Crystal	Space group	Method	Result
Sc₃Ir₂Ag	P4/mmm	r2SCAN meta-GGA	EFG V_zz (Ag) 2.59 ×10²¹ V/m²; electric field gradient asymmetry η at the silver nucleus 0.00
YCoGa₄	Cmcm	r2SCAN meta-GGA	EFG V_zz (Y) 4.41 ×10²¹ V/m²; electric field gradient asymmetry η at the yttrium nucleus 0.21; EFG V_zz (Co) 2.10 ×10²¹ V/m²; electric field gradient asymmetry η at the cobalt nucleus 0.60; magnitude of C_Q(Co) 21.3 MHz; max. NQR freq. (Co) 4.40 MHz
LiAgInF5	C2/c	r2SCAN meta-GGA	EFG V_zz (In) 6.42 ×10²¹ V/m²; electric field gradient asymmetry η at the indium nucleus 0.47; magnitude of C_Q(In) 120 MHz; max. NQR freq. (In) 19.6 MHz
Ag₃Bi₃GeS₈	R3̄m	r2SCAN meta-GGA	EFG V_zz (Ag) 1.33 ×10²¹ V/m²; electric field gradient asymmetry η at the silver nucleus 0.87; EFG V_zz (Bi) 6.10 ×10²¹ V/m²; electric field gradient asymmetry η at the bismuth nucleus 0.55; magnitude of C_Q(Bi) 62.3 MHz; max. NQR freq. (Bi) 10.1 MHz
Hf₃NiPd₂GaAl₂	Amm2	r2SCAN meta-GGA	EFG V_zz (Al) -0.89 ×10²¹ V/m²; electric field gradient asymmetry η at the aluminum nucleus 0.59; magnitude of C_Q(Al) 3.17 MHz; max. NQR freq. (Al) 0.896 MHz
HfPd₅In₂	I4/mmm	r2SCAN meta-GGA	EFG V_zz (Hf) -2.49 ×10²¹ V/m²; electric field gradient asymmetry η at the hafnium nucleus 0.00; magnitude of C_Q(Hf) 203 MHz; max. NQR freq. (Hf) 43.5 MHz; EFG V_zz (In) -6.38 ×10²¹ V/m²; electric field gradient asymmetry η at the indium nucleus 0.00
RbAc2CuS4	Cmcm	r²SCAN+rVV10	EFG V_zz (Rb) -1.71 ×10²¹ V/m²; electric field gradient asymmetry η at the rubidium nucleus 0.50; magnitude of C_Q(Rb) 5.53 MHz; max. NQR freq. (Rb) 2.88 MHz; EFG V_zz (Cu) -0.85 ×10²¹ V/m²; electric field gradient asymmetry η at the copper nucleus 0.47
K₂NaCuF₆ elpasolite	-	r2SCAN meta-GGA	EFG V_zz (F) 12.1 ×10²¹ V/m²; electric field gradient asymmetry η at the fluorine nucleus 0.00
LiTaO₃	Pnma	r2SCAN meta-GGA	EFG V_zz (Li) 0.146 ×10²¹ V/m²; electric field gradient asymmetry η at the lithium nucleus 0.91; magnitude of C_Q(Li) 0.141 MHz; max. NQR freq. (Li) 0.080 MHz; EFG V_zz (Ta) 3.14 ×10²¹ V/m²; electric field gradient asymmetry η at the tantalum nucleus 0.54
ordered CuTe₀.₅S₁.₅	Cc	r2SCAN meta-GGA	EFG V_zz (Te) -30.6 ×10²¹ V/m²; electric field gradient asymmetry η at the tellurium nucleus 0.19
La₂Rh₃PtSi₄	P4̄m2	r2SCAN meta-GGA	EFG V_zz (La) 5.04 ×10²¹ V/m²; electric field gradient asymmetry η at the lanthanum nucleus 0.03; magnitude of C_Q(La) 25.1 MHz; max. NQR freq. (La) 5.38 MHz
InMo₃Se₃	P6₃/m	r2SCAN meta-GGA	EFG V_zz (Mo) -6.53 ×10²¹ V/m²; electric field gradient asymmetry η at the molybdenum nucleus 0.74; magnitude of C_Q(Mo) 3.47 MHz; max. NQR freq. (Mo) 0.958 MHz; EFG V_zz (Se) -7.60 ×10²¹ V/m²; electric field gradient asymmetry η at the selenium nucleus 0.74
CaCu₄Si₂	I4/mcm	r2SCAN meta-GGA	EFG V_zz (Ca) 4.63 ×10²¹ V/m²; electric field gradient asymmetry η at the calcium nucleus 0.00; magnitude of C_Q(Ca) 4.56 MHz; max. NQR freq. (Ca) 0.978 MHz; EFG V_zz (Cu) -2.45 ×10²¹ V/m²; electric field gradient asymmetry η at the copper nucleus 0.29
Fr4HfPo4	I-42m	r²SCAN+rVV10	EFG V_zz (Fr) 9.43 ×10²¹ V/m²; electric field gradient asymmetry η at the francium nucleus 0.07; EFG V_zz (Hf) -0.65 ×10²¹ V/m²; electric field gradient asymmetry η at the hafnium nucleus 0.00; magnitude of C_Q(Hf) 53.1 MHz; max. NQR freq. (Hf) 11.4 MHz
Tl₂USnTe₄	P2/m	r²SCAN+rVV10	EFG V_zz (Sn) 2.79 ×10²¹ V/m²; electric field gradient asymmetry η at the tin nucleus 0.51
ordered Ga₀.₈₇₅Al₀.₁₂₅As	F4̄3m	r2SCAN meta-GGA	EFG V_zz (Al) 0.00 ×10²¹ V/m²